With LDA, we obtain for C22H18B2 (P21/c) a calculated lowest direct bandgap of 2.199 eV. With HSE06, we obtain for BaCaMg4P4 (Cmme) a calculated lowest direct bandgap of 1.508 eV. Calculations on F5K2NaOSn (I4mm) with HSE06 yield a calculated lowest direct bandgap of 4.653 eV. With PBE0-1/3, we obtain for Ca2CdO6U (Fm-3m) a calculated lowest direct bandgap of 5.333 eV. With PBEsol+D3(BJ), we obtain for BiS2Sb3Se2Te2 (Pm) (ε_[100] = -1.2%, uniaxial) a calculated lowest direct bandgap of 0.308 eV. With r2SCAN, we obtain for Cs2I6RbTl3 (C2/m) ((001)-plane biaxial strain: -3.6%) a calculated lowest direct bandgap of 3.587 eV. Calculations on Hg4MgS8Zn3 (P3m1) with HSE06 yield a calculated lowest direct bandgap of 1.486 eV. With PBEsol, we obtain for Ca2MoO5 (C2) ((001)-plane biaxial strain: -0.75%) a calculated lowest direct bandgap of 3.085 eV. Calculations on Sn4CdSe2Te3 (R3m) with HSE06 yield a calculated lowest direct bandgap of 0.461 eV. Calculations on Cl3Cs2I3Zr (Fmm2) with HSE06 yield a calculated lowest direct bandgap of 2.994 eV. With HSE06, we obtain for Na2Se4SiZn (I-42m) (at the lattice parameters of Na2CdSiSe4) a calculated lowest direct bandgap of 2.255 eV and a 50th-percentile optical transition energy of 6.742 eV. With HSE12s, we obtain for Al4SnSb2Se (I-42m) (on the lattice of Ga4SnSb2Se) a calculated lowest direct bandgap of 1.532 eV and a m_h* (harmonic average over directions) of 0.303 m_e. With PBEsol, we obtain for C8H6Te2 (P2_1/c) a calculated lowest direct bandgap of 1.921 eV. With B1WC, we obtain for GeIn4P2Te (I-42m) a calculated lowest direct bandgap of 0.559 eV. With HSE06+D3, we obtain for ScSiTe3 (P-31m) a calculated lowest direct bandgap of 1.668 eV, a VRH shear modulus G of 13.68 GPa, an isotropic Young's modulus in the Voigt–Reuss–Hill (VRH) scheme of 33.43 GPa, a C11 of 76.06 GPa, a C12 of 16.08 GPa and a C13 of 5.54 GPa. Calculations on C7H8Te (P2_1) with HSE06+D3(BJ) yield a calculated lowest direct bandgap of 3.640 eV and a m_h* (harmonic average over directions) of 2.416 m_e. With r2SCAN, we obtain for Sn3Ge4Si3 (Imm2) (+1.5% biaxial strain in the (001) plane, other dimensions held) a calculated lowest direct bandgap of 0.238 eV. Calculations on Hf2Se7TeZr2 (Pm) (ε_[100] = -0.75%, uniaxial) with HSE06+D3 yield a calculated lowest direct bandgap of 0.507 eV, a strain energy of 0.516 meV/atom and a uniaxial tensile stress (negative in compression) of -0.799 GPa. Calculations on HgZn3S4 (P3m1) (+2% biaxial strain in the (0001) plane) with HSE06 yield a calculated lowest direct bandgap of 1.913 eV and a m_h* (harmonic average over directions) of 0.506 m_e. Calculations on Mg2Pb5Se2Te5 (R3m) ((0001)-plane biaxial strain: +1.5%) with HSE06 yield a calculated lowest direct bandgap of 0.956 eV, a strain energy of 2.979 meV/atom and an average in-plane stress (σ_xx + σ_yy)/2 (tensile > 0) of 1.037 GPa. Calculations on C6H14N2Te10 (P-1) (ε_[100] = -1.6%, uniaxial) with PBEsol+D3 yield a calculated lowest direct bandgap of 0.830 eV. Calculations on Ge2O6Sn3Zn (P4mm) with evGW@r2SCAN yield a calculated lowest direct bandgap of 1.913 eV. Calculations on Be4ZnTe5 (I-4m2) with WC yield a calculated lowest direct bandgap of 1.766 eV. Calculations on BiLi7O6 (R3) with PBE0 yield a calculated lowest direct bandgap of 4.561 eV.